{"compound": "Sn5Ge3Si4", "space_group": "Pm", "system": "bismuth at the tin position (site 5 of 5), 1 in 10", "method": "DFT (LDA)", "remark": "doubtful: it includes the strain energy of another functional's geometry", "substitution energy [eV]": 0.74}
{"compound": "ScTe", "space_group": "P63/mmc", "system": "Bi substituting for Sc, 1 in 16", "method": "PET-MAD-S 1.6 (machine-learned potential)", "substitution energy [eV]": 3.53}
{"compound": "ZrPtSSe3", "system": "yttrium at the zirconium position in a sheet, 1 in 6", "method": "DFT-PBEsol", "substitution energy [eV]": 0.32}
{"compound": "ScCuHfS4", "space_group": "Imma", "system": "chlorine at the sulfur position (next to 1 Cu, 1 Hf and 2 Sc), 1 in 16", "method": "PET-OMat-S (machine-learned potential)", "substitution energy [eV]": -0.40}
{"compound": "SiO2", "space_group": "Ibam", "system": "V substituting for Si (site 2 of 2), 1 in 12", "method": "DFT-r2SCAN", "substitution energy [eV]": 2.15}
{"compound": "MgPd4In3", "space_group": "I4/mmm", "system": "zinc at the magnesium position, 1 in 4", "method": "MACE-MPA-0 (machine-learned potential)", "substitution energy [eV]": 0.69}
{"compound": "CaRh2GaGe", "space_group": "I4mm", "system": "Cd substituting for Ga, 1 in 5", "method": "PET-OMAD-S (machine-learned potential)", "substitution energy [eV]": 1.57}
{"compound": "In6Al7", "space_group": "R-3m", "system": "Hg substituting for In (16-fold site), 1 in 24", "method": "r2SCAN+SOC", "remark": "doubtful", "substitution energy [eV]": 0.10}
{"compound": "ZrTeS4", "space_group": "Pmn2_1", "system": "arsenic at the sulfur position (site 1 of 4), 1 in 16", "method": "HSE06+D3(BJ)", "remark": "doubtful: it includes the strain energy of another functional's geometry", "substitution energy [eV]": 2.53}
{"compound": "InCuGa2O4", "space_group": "P-1", "system": "bromine at the oxygen position (site 2 of 4), 1 in 16", "method": "DFT-PBEsol", "substitution energy [eV]": 2.21}
{"compound": "Pt7Ag5", "space_group": "P2/m", "system": "Pd substituting for Ag (next to 5 Ag and 7 Pt), 1 in 10", "method": "r2SCAN+D3(BJ)", "substitution energy [eV]": -0.19}
{"compound": "NbCo4Cu", "space_group": "F-43m", "system": "zinc at the cobalt position, 1 in 16", "method": "DFT-r2SCAN", "substitution energy [eV]": 0.08}
{"compound": "TaPd", "space_group": "P4/nmm", "system": "calcium at the tantalum position, 1 in 16", "method": "GAM", "substitution energy [eV]": 1.45}
{"compound": "Nb3S4", "space_group": "P-3m1", "system": "Zr substituting for Nb (site 1 of 2), 1 in 12", "method": "HSE06+D3(BJ)", "substitution energy [eV]": -1.47}
{"compound": "TiNb3C2As2", "space_group": "P3m1", "system": "silver at the titanium position, 1 in 4", "method": "DFT-r2SCAN", "substitution energy [eV]": 5.22}
{"compound": "PbCdSn2Te4", "space_group": "P2/m", "system": "Sb substituting for Pb, 1 in 4", "method": "DFT-PBEsol", "substitution energy [eV]": 0.74}
{"compound": "CuSn2As3", "space_group": "Cc", "system": "sulfur at the arsenic position (site 2 of 3), 1 in 18", "method": "PET-OMat-S (machine-learned potential)", "substitution energy [eV]": -0.03}
{"compound": "L12 Fe3Pt", "space_group": "Pm-3m", "system": "titanium at the platinum position, 1 in 8", "method": "PET-OMat-S (machine-learned potential)", "substitution energy [eV]": 0.27}
{"compound": "YScInAl", "space_group": "P4mm", "system": "cadmium at the indium position, 1 in 8", "method": "DFT-r2SCAN", "substitution energy [eV]": 0.19}
{"compound": "Co3Si", "space_group": "P6_3/mmc", "system": "lead at the cobalt position, 1 in 18", "method": "vdW-DF-cx", "remark": "doubtful: it includes the strain energy of another functional's geometry", "substitution energy [eV]": 4.18}
{"compound": "cubic TiS2", "space_group": "Fd-3m", "system": "Ir substituting for Ti, 1 in 16", "method": "vdW-DF2", "remark": "doubtful: it includes the strain energy of another functional's geometry", "substitution energy [eV]": 3.62}
{"compound": "Ir (iridium)", "system": "substitutional germanium impurity, 1 in 27", "method": "MACE-MPA-0 (machine-learned potential)", "substitution energy [eV]": 0.47}
{"compound": "MgZr4Cu", "space_group": "P4/mmm", "system": "Ca substituting for Mg, 1 in 4", "method": "PET-OMat-S (machine-learned potential)", "substitution energy [eV]": 0.82}
{"compound": "Ag8As", "space_group": "I4/mmm", "system": "palladium at the silver position (next to 10 Ag and 2 As), 1 in 24", "method": "r2SCAN+SOC", "substitution energy [eV]": -0.42}